compound  symmetry  method  abs. cross section per particle volume (small sphere in water, 400–700 nm) [μm²/μm³]  abs. cross section per particle volume (small sphere in water, 700–1350 nm) [μm²/μm³]
Ca2Sc2Bi2As  I4/mmm  r2SCAN+rVV10  12  5.1
Sc3Cu4Ga4  Immm  r2SCAN  20  6.4
Sr2Ag3InGa4  P-4m2  r2SCAN  25  4.9
Sc2Co2Ge  Immm  r2SCAN  15  5.0
BaCaAg2Zn2  P-3m1  r2SCAN  31  5.2
MoPd6Pt2  C2/m  r2SCAN  8.9  2.2
La8P3Te4Se  R-3m  r2SCAN+rVV10  8.4  20
Mn2CoNi2PtAl2  P-4m2  r2SCAN  18  9.3